DFT results

Formula & Symmetry & System & Functional & Remark & Charge-state transition level (+1/0) referenced to the VBM [eV] & Charge-state transition level (+1/0) under the CBM [eV] & Charge-state transition level (0/-1) referenced to the VBM [eV] & Charge-state transition level (0/-1) under the CBM [eV] \\
\hline
monoclinic Ge2O6Ti & C2/c & Cl on the O site (Cl_O), site (0.13, 0.48, 0.94), multiplicity 8, Wyckoff letter f & HSE06 hybrid DFT & further charges may be stable & 4.11 & 1.01 & 4.38 & 0.74 \\